First-principles data

compound, system, theory, remark, change in standard Gibbs free energy at 25 °C [kJ mol⁻¹]
"aqueous conversion of [Zr(C4H2O4)(OH)2(H2O)2] (distorted octahedral, singlet, ligand bound by 2 carboxyl O) to [Zr(C4H2O4)(OH)2(H2O)5] (square antiprismatic, singlet, ligand bound by 1 carboxyl O)", "balanced by liquid water; ligand, in any protonation state: maleate", PBE0-D3(BJ)/SMD//B3LYP-D4 with no outer waters, not checked against measurements, 52.7
"aqueous conversion of [Ca(C6H5O7)(OH)(H2O)3]²⁻ (distorted capped trigonal prismatic, singlet, ligand bound by 1 alcohol OH and 2 carboxyl O, protonated at coordinated alcohol O) to [Ca(C6H5O7)(OH)(H2O)2]²⁻ (octahedral, singlet, ligand bound by 1 alcohol OH and 2 carboxyl O, protonated at coordinated alcohol O)", "balanced by liquid water; ligand, in any protonation state: citrate", ωB97M-V/SMD//B3LYP-D4 with no outer waters, not checked against measurements, 17.8
"aqueous conversion of [WCl(OH)3(H2O)2] (distorted octahedral, triplet) to [WCl(OH)3(H2O)] (trigonal bipyramidal, triplet)", balanced with H2O(l), r2SCAN-D4/SMD//B3LYP-D4 with no outer waters, not checked against measurements, 11.4
"aqueous conversion of [MoO2(C4H4O5)(OH)(H2O)]⁻ (distorted octahedral, singlet, ligand bound by 1 alcohol O and 1 carboxyl O, protonated at carboxyl O) to [MoO2(C4H4O5)(OH)]⁻ (trigonal bipyramidal, singlet, ligand bound by 1 alcohol O and 1 carboxyl O, protonated at carboxyl O)", "balanced by liquid water; ligand, in any protonation state: L-malate", ωB97M-V/SMD//B3LYP-D4 with no outer waters, not checked against measurements, 0.2